First-principles data

HfTi3O8 (space group Amm2, No. 38) | DFT-PBE (remark: doubtful: it includes the strain energy of another functional's geometry) | enthalpy of formation: -3.22 eV/atom
InAlTe3 (space group P63/mmc, No. 194) | DFT-PBE | enthalpy of formation: -0.19 eV/atom
Sn3SSe5 (space group P3m1) | DFT (LDA) (remark: doubtful: it includes the strain energy of another functional's geometry) | enthalpy of formation: -0.35 eV/atom
Mg3Zn3W2N8 (space group Pm, No. 6) | DFT-PBE (remark: doubtful: it includes the strain energy of another functional's geometry) | enthalpy of formation: -0.60 eV/atom
HZO (space group P-4m2, No. 115) | DFT-PBE (remark: doubtful: it includes the strain energy of another functional's geometry) | enthalpy of formation: -3.40 eV/atom
18R-zinc sulfide (space group R3m, No. 160), relaxed from R3m polymorph 1 | DFT-PBE | enthalpy of formation: -0.80 eV/atom [lab value: ZnS (phase not stated): formation enthalpy -205.6 kJ/mol (298 K)]
HfZrN2 (space group P3m1) | MS2 (remark: doubtful: it includes the strain energy of another functional's geometry) | enthalpy of formation: -1.83 eV/atom
ScGaAl4N6 (space group Cm) | DFT-PBEsol | enthalpy of formation: -1.37 eV/atom
TlCuO (space group Cmme) | DFT-PBE (remark: doubtful) | enthalpy of formation: -0.39 eV/atom
LiTiO2 (space group R3m, No. 160) | DFT-PBE | enthalpy of formation: -2.57 eV/atom
SnSiO4 (space group C2221) | DFT-PBEsol (remark: doubtful: it includes the strain energy of another functional's geometry) | enthalpy of formation: -2.05 eV/atom
Pd2LiAg3H4 (space group Amm2) | DFT-r2SCAN (remark: doubtful: it includes the strain energy of another functional's geometry) | enthalpy of formation: -0.05 eV/atom
LiScIr4O8 (space group F-43m, No. 216) | DFT-PBE | enthalpy of formation: -1.04 eV/atom
AuInSe2 (space group P3m1, No. 156) | LAK (remark: doubtful: it includes the strain energy of another functional's geometry) | enthalpy of formation: -0.37 eV/atom
BeCd2HgSe4 (space group Pmm2, No. 25) | DFT-PBEsol | enthalpy of formation: -0.48 eV/atom
Hg3SSeTe (space group P3m1, No. 156) | PBE+D3(BJ) (remark: doubtful: it includes the strain energy of another functional's geometry) | enthalpy of formation: -0.12 eV/atom